Calculated properties

GFN1-xTB (tight binding) run on hexagonal silicon nitride (Si3N4) (P63/m), P = 20 GPa, starting from P63 finished: relative enthalpy ΔH vs. the I-43d polymorph = -2.22 meV per atom